According to r2SCAN + spin-orbit coupling + Boltzmann transport with a constant mean free path, MnP-type PtSi (r2SCAN-relaxed structure, b < a < c) (remark: the same calculation in r2SCAN missed its lab check; the lattice has imaginary phonons at 295 K in one or more functionals; the mean Hall coefficient's sign depends on the scattering that is assumed) has an ordinary RH (B ∥ a, B → 0, 295 K) of 1.72 ×10⁻¹⁰ m³/C, an ordinary Hall coefficient R0 at 295 K in a weak field parallel to b (negative for electron-like carriers) of -4.36 ×10⁻¹⁰ m³/C, a 295 K low-field ordinary Hall coefficient (B along c, electrons negative, holes positive) of 0.860 ×10⁻¹⁰ m³/C and a directional mean of the ordinary Hall coefficient for ωcτ ≪ 1 at 295 K (RH < 0 for electrons) of -0.593 ×10⁻¹⁰ m³/C.